DFT results

Compound; Symmetry; Theory; Remark; Result
ThCs₂Te₃; C2/m, No. 12; r²SCAN+rVV10; -; "band centre from the valence band top (filled shells, Te 5s) -9.60 eV; electrons per atom (filled shells, Te 5p) 4.8; band centre from the valence band top (filled shells, Te 5p) -1.01 eV"
Nd3Pd5Sn5; C2/m; r²SCAN; -; "electrons per atom (filled shells, Sn 5p) 2.7; band centre from the Fermi level (filled shells, Sn 5p) -2.89 eV"
MnWNb₂; P4/mmm, No. 123; r²SCAN; -; "field gradient Vzz (Nb) -4.74 ×10²¹ V/m²; field gradient's asymmetry (Nb) 0.53; quadrupole coupling size (Nb) 36.7 MHz; highest NQR line (Nb) 5.97 MHz; field gradient Vzz (W) -17.0 ×10²¹ V/m²; field gradient's asymmetry (W) 0.00"
ZrNiAl4; Cmcm; r²SCAN; -; "interband ε2 (0.5 eV) 55; interband ε2 (0.75 eV) 52; interband ε2 (1 eV) 42; interband ε2 (1.25 eV) 33; interband ε2 (1.5 eV) 29; interband ε2 (2 eV) 28"
Ag₃Sb; Pmmn, No. 59; r²SCAN; -; bulk modulus 84 GPa
La₄CBiSb; Cmcm, No. 63; r²SCAN+rVV10; -; "field gradient Vzz (Sb) -6.06 ×10²¹ V/m²; field gradient's asymmetry (Sb) 0.67; quadrupole coupling size (Sb) 79.5 MHz; highest NQR line (Sb) 22.2 MHz"
AuAgLa₂Si₂; P6̄m2, No. 187; r²SCAN; -; "mean Bader charge (La) 1.63 e; mean Bader charge (Ag) -0.69 e; mean Bader charge (Au) -1.23 e; mean Bader charge (Si) -0.67 e"
CuDy₃GeS₇; P6₃, No. 173; HSE; 4f levels left out; calculated band gap 2.9 eV